First-principles data

Task: estimate the r²SCAN result for Ag₂ZnGaF₇ (Imma, #74).
Answer: density 5.55 g/cm³, energy above competing phases 3 meV/atom and cohesive energy 3.66 eV/atom

Task: estimate the r²SCAN result for YCu2 (Imma).
Answer: density 6.76 g/cm³, energy above competing phases -16 meV/atom, cohesive energy 4.22 eV/atom and states at Fermi level 0.60 per eV per atom

Task: estimate the r²SCAN result for MgIn₂ (I4/mmm, #139).
Answer: density 5.88 g/cm³, energy above competing phases 35 meV/atom, cohesive energy 2.24 eV/atom and states at Fermi level 0.39 per eV per atom

Task: estimate the r²SCAN result for ZrPd₈ (I4/mmm, #139).
Answer: density 11.27 g/cm³, energy above competing phases -20 meV/atom, cohesive energy 4.71 eV/atom and states at Fermi level 0.83 per eV per atom

Q: What does r²SCAN give for rock-salt SnAs?
A: The density is 6.76 g/cm³, the energy above competing phases is 26 meV/atom, the cohesive energy is 3.09 eV/atom and the states at Fermi level is 0.31 per eV per atom.

Task: estimate the r²SCAN result for K3Pt4In4 (I-43m).
Answer: density 7.97 g/cm³, energy above competing phases 15 meV/atom, cohesive energy 3.63 eV/atom and states at Fermi level 0.40 per eV per atom

Task: estimate the r²SCAN result for Y3Ni4Ga4 (Immm).
Answer: density 6.73 g/cm³, energy above competing phases 44 meV/atom, cohesive energy 4.45 eV/atom and states at Fermi level 0.60 per eV per atom

Task: estimate the r²SCAN result for cubic BaTiO₃.
Answer: density 6.08 g/cm³, energy above competing phases 9 meV/atom and cohesive energy 6.45 eV/atom
As measured, it has a density of 6.02 g/cm³ (cubic).

Task: estimate the rev-vdW-DF2 result for Sb₄Te₃Se₃ (Cm, #8).
Answer: density 6.09 g/cm³ and energy above competing phases 4 meV/atom

Q: What does r²SCAN+rVV10 give for Cd₃Ga₂Te₆ (C2, #5)?
A: The density is 5.71 g/cm³, the energy above competing phases is 18 meV/atom and the cohesive energy is 2.73 eV/atom.

Q: What does r²SCAN give for MgSbO₃ (R3, #146)?
A: The density is 5.50 g/cm³, the energy above competing phases is 162 meV/atom and the cohesive energy is 4.52 eV/atom.

Task: estimate the r²SCAN+U result for Sr4Mn3O10 (Cmce).
Answer: density 5.24 g/cm³ and energy above competing phases 4 meV/atom

Task: estimate the r²SCAN+rVV10 result for K₂Sr(CO₃)₂ (R3̄m, #166).
Answer: density 2.96 g/cm³, energy above competing phases 16 meV/atom and cohesive energy 5.49 eV/atom

Q: What does r²SCAN give for Mn12Ge4N3 (P4/m)?
A: The density is 6.55 g/cm³, the energy above competing phases is 7 meV/atom, the cohesive energy is 3.95 eV/atom and the states at Fermi level is 0.52 per eV per atom.

Q: What does r²SCAN give for GdPd₂Al₃ (P6/mmm, #191)?
A: The density is 7.08 g/cm³, the energy above competing phases is -37 meV/atom, the cohesive energy is 4.71 eV/atom and the states at Fermi level is 0.39 per eV per atom.

Task: estimate the r²SCAN result for La₃BiO₇ (Cmcm, #63).
Answer: density 6.96 g/cm³, energy above competing phases -62 meV/atom and cohesive energy 6.02 eV/atom

Q: What does r²SCAN give for Ba₂V₅O₉ (P4/mmm, #123)?
A: The density is 6.12 g/cm³, the energy above competing phases is 40 meV/atom, the cohesive energy is 6.03 eV/atom and the states at Fermi level is 0.32 per eV per atom.

Task: estimate the r²SCAN+rVV10 result for Sb₂AsSe₂ (C2/m, #12).
Answer: density 5.01 g/cm³, energy above competing phases 154 meV/atom, cohesive energy 2.86 eV/atom and states at Fermi level 0.27 per eV per atom

Q: What does r²SCAN give for Zr₄Tl₂S (C2/m, #12)?
A: The density is 8.72 g/cm³, the energy above competing phases is 90 meV/atom, the cohesive energy is 4.89 eV/atom and the states at Fermi level is 0.53 per eV per atom.

Q: What does r²SCAN give for Ru₃IrO₈ (Immm, #71)?
A: The density is 8.22 g/cm³, the energy above competing phases is 0 meV/atom, the cohesive energy is 5.20 eV/atom and the states at Fermi level is 0.39 per eV per atom.

Task: estimate the PBEsol result for CuNiS2 (R3m).
Answer: density 5.30 g/cm³, energy above competing phases 71 meV/atom and states at Fermi level 0.53 per eV per atom

Q: What does r²SCAN+rVV10 give for γ-AgI?
A: The density is 5.59 g/cm³, the energy above competing phases is 20 meV/atom and the cohesive energy is 2.54 eV/atom.
As measured, AgI (F-43m) has a density of 5.683 g/cm³ (miersite (α), 303 K). As measured, AgI (phase not stated) has a cohesive energy of 453.23 kJ/mol (enthalpy of atomisation at 298.15 K).

Task: estimate the r²SCAN result for trirutile CoTa₂O₆.
Answer: density 8.35 g/cm³, energy above competing phases -26 meV/atom and cohesive energy 6.88 eV/atom

Q: What does PBEsol give for Ti3N2 (R-3c)?
A: The density is 5.23 g/cm³, the energy above competing phases is 44 meV/atom and the states at Fermi level is 0.39 per eV per atom.